First-principles data

1. gaseous TaH⁻, quartet, anion of: tantalum monohydride: ωB97X-D3(BJ) zero-point energy 0.089 eV, ω_harm 1430 cm⁻¹
2. near-interface V_O, amorphous HfO₂ on 1L MoS₂, within a-HfO₂, 5.2 Å beyond interface 1, first shell of 4 Hf: HISS (remark: one site in one model; shallow levels aren't counted; a nearby site is lower; a lower state of another sort isn't counted; a lower structure may be missing) most stable charge state from VBM to CBM of ML MoS₂ 2 e
3. ligand dissociation (Al(N(CH₃)₂)3F* → Al(N(CH₃)₂)2F* + N(CH₃)₂*) on the Al/Rh termination of RhAl(110): optB88-vdW//rev-vdW-DF2 (remark: this method puts whole depositions too far uphill) reaction energy E_rxn, non-interacting separate adsorbates -0.46 eV
4. gas-phase bond fission of TeH(SiH₃) yielding Te(SiH₃) + H: B2GP-PLYP-D3(BJ)//ωB97X-D3(BJ) (remark: not checked against measurements) bond dissociation energy (BDE) at 0 K 2.62 eV